First-principles data

compound	system	functional	remark	binding energy of occupied level 14 (counted from the highest, with levels of like energy grouped) [eV]	binding energy of occupied level 15 (counted from the highest, with levels of like energy grouped) [eV]	binding energy of occupied level 16 (counted from the highest, with levels of like energy grouped) [eV]	binding energy of occupied level 17 (counted from the highest, with levels of like energy grouped) [eV]	binding energy of occupied level 18 (counted from the highest, with levels of like energy grouped) [eV]
gaseous Te(NHMe)(NEtMe)	name: (ethylmethylamido)(methylamido)tellurium	G0W0@ωB97X-D3(BJ)//ωB97X-D3(BJ)	not checked against measurements	21.6	22.0	23.9	27.0	27.6